Computed values

Li6PS5I (Cc) by DFT (r2SCAN) => nearest neighbours (P–S) 2.05 Å, nearest neighbours (Li–S) 2.34 Å, nearest neighbours (Li–I) 2.94 Å
barium magnesium silicide (BaMgSi) (P4/nmm), holes by r2SCAN + SOC (remark: The undoped crystal's own electrons and holes change the coefficient by 10 μV/K or more up to 10²⁰ per cm³ at 300 K, up to 10²⁰ at 600 K and up to 10²¹ at 900 K, and the second set's often at heavier doping and lower temperature too. Those values hang on the overlap, and on giving electrons and holes the same relaxation time. r2SCAN can close a real gap. HSE06 gives these bands no gap) => Seebeck coefficient at 900 K (doping 1e+18 per cm³) 22 μV/K, Seebeck coefficient at 900 K (doping 1e+19 per cm³) 23 μV/K, Seebeck coefficient at 900 K (doping 1e+20 per cm³) 29 μV/K, Seebeck coefficient at 900 K (doping 1e+21 per cm³) 47 μV/K